{"formula": "α-cristobalite SiO2(101) with a single-silanol density of 4.9 nm⁻²", "case": "reaction O-La(C5H5)2* + H2O → O-La(C5H5)(OH)* + CpH (co-reactant's ligand exchange; following O-H* + LaCp3 → O-La(C5H5)2* + CpH; the grafted La is bonded to two O and two OH of the surface), 1.63 nm² surface cell", "xc": "r2SCAN+rVV10", "TS bond length of the new H-C bond [Å]": 1.31, "TS bond length of the new La-O bond [Å]": 2.32, "TS bond length of the scissile O-H bond [Å]": 1.35, "La-C distance at the transition state (a bond that the reaction breaks, shortest of 5) [Å]": 3.22, "La-C distance at the transition state (a bond that the reaction breaks, longest of 5) [Å]": 4.07, "lower limit of the transition-state imaginary vibrational frequency [cm-1]": 832}